DFT results

compound & system & theory & remark & nuclear quadrupole coupling constant C_Q of ¹⁷O [MHz] \\
\hline
amorphous InGaZnO$_{4}$ cooled from the melt at 270 K/ps & O atom (bonded to 2 In, 1 Ga and 1 Zn at 2.00 to 2.16 Å), quenched sample no. 8, free of defects & HSE06 on r2SCAN geometries & such values missed their lab check; a learned potential made the glass & 2.52 \\